Computed values

Calculations on a Co-for-Al substitution (Co<sub>Al</sub>) in cubic ordered In<sub>0.25</sub>Al<sub>0.75</sub>P in P-43m (ordered alloy) with r²SCAN yield a distance from the Co atom to its nearest neighbour, P (charge +1) of 2.22 Å, a displacement of the Co atom from the lattice site (charge +1) of 0.01 Å, a distance from the Co atom to its nearest neighbour, P (charge -1) of 2.33 Å and a displacement of the Co atom from the lattice site (charge -1) of 0.00 Å.